DFT results

compound; case; functional; remark; result
oxidation by H2O2(aq) combined with F⁻ of the germanium-silicon bond in the Ge(SiH3)(OH)2-SiH3 cluster used to model SiGe; 3 more explicit waters, c(etchant) = 1 mol/L, etchant preassembled, oxidation in multiple steps; LC-ωPBE-D3(BJ)/SMD//B3LYP-D4; "this method missed its lab check; the change with temperature is unreliable; ωB97M-V's barriers for Ge and SiGe are far above those from measured etch rates"; log10 of the pseudo-first-order Eyring rate constant per bond in s⁻¹ at 80 °C and 1 mol/L preassociated etchant -4.7
gas-phase dissociative ionization e⁻ + Sn(nBu)Cl3 → Sn(nBu)Cl2 + Cl⁺ + 2 e⁻; -; r2SCAN-D4//ωB97X-D3(BJ); not checked against measurements; 0 K thermochemical limit for the reaction 16.74 eV